{"formula": "KH₂PO₃S", "sg": "Cm, No. 8", "case": "+0.5% isotropic strain within the (010) plane", "xc": "PBEsol", "static dielectric constant κ": 7.0}
{"formula": "MnNiZn2Te4", "sg": "Pmm2", "xc": "PBE", "remark": "doubtful: the k-mesh, or the interpolation on it, may be too coarse", "magnetization M [μB/atom]": 0.41}
{"formula": "Ti₄CN₃", "sg": "R-3m, No. 166", "case": "+3% (0001) biaxial strain, out-of-plane dimension fixed", "xc": "PBEsol", "average nearest-neighbour interatomic distance [Å]": 2.150, "smallest first-neighbour distance of nitrogen [Å]": 2.146, "longest N–neighbour distance in the first coordination sphere [Å]": 2.179}
{"formula": "AgSc₂KSe₄", "sg": "P2/m, No. 10", "xc": "PBEsol", "remark": "doubtful", "conduction-band effective mass [m_0]": 0.60}